{"formula": "AlGa2Ru3", "sg": "Cmmm", "case": "(010) surface, 12.7 Å film", "xc": "DFT (r2SCAN)", "E_surf [J/m2]": 1.92}
{"formula": "CaTaNO2", "sg": "I4/mcm", "case": "(100) surface, 5.4 Å film", "xc": "MACE-MPA-0 (machine-learned potential)", "E_surf [J/m2]": 0.91}
{"formula": "Co2Si3", "sg": "P-3m1", "case": "(0001) surface, 9.3 Å film", "xc": "DFT (LDA)", "remark": "doubtful: it includes the strain energy of another functional's geometry", "E_surf [J/m2]": 1.85}
{"formula": "Mg8Pt6Sc", "sg": "R-3", "case": "(10-11) surface, 12.3 Å film", "xc": "rVV10", "remark": "doubtful: it includes the strain energy of another functional's geometry", "E_surf [J/m2]": 1.30}
{"formula": "In2BSb3", "sg": "I-4m2", "case": "(100) surface, 6.4 Å film", "xc": "hybrid DFT (HSE06)", "remark": "doubtful: it includes the strain energy of another functional's geometry", "E_surf [J/m2]": 0.45}
{"formula": "Zr4CuSe4S4", "sg": "F-43m", "case": "(001) surface, 5.2 Å film", "xc": "hybrid DFT (HSE06)", "remark": "doubtful: it includes the strain energy of another functional's geometry", "E_surf [J/m2]": 0.47}
{"formula": "AgF3K", "sg": "Pnma", "case": "(100) surface, 6.2 Å film", "xc": "DFT (PBEsol)", "E_surf [J/m2]": 0.21}
{"formula": "CrO4Sn", "sg": "I-4m2", "case": "(100) surface, 7.6 Å film", "xc": "BEEF-vdW", "remark": "doubtful: it includes the strain energy of another functional's geometry", "E_surf [J/m2]": 0.67}
{"formula": "ordered In0.2Ga0.2Al0.6Sb", "sg": "Cm", "case": "(010) surface, 6.6 Å film", "xc": "hybrid DFT (HSE06)", "E_surf [J/m2]": 0.59}
{"formula": "In2MgRu", "sg": "Cmcm", "case": "(010) surface, 10.5 Å film", "xc": "DFT (LDA)", "remark": "doubtful: it includes the strain energy of another functional's geometry", "E_surf [J/m2]": 0.94}
{"formula": "CuHfRhZn", "sg": "F-43m", "case": "(110) surface, 10.9 Å film", "xc": "MACE-MPA-0 (machine-learned potential)", "E_surf [J/m2]": 1.39}
{"formula": "MgB", "sg": "R-3m", "case": "(11-20) surface, 4.7 Å film", "xc": "HISS", "remark": "doubtful: it includes the strain energy of another functional's geometry", "E_surf [J/m2]": 1.79}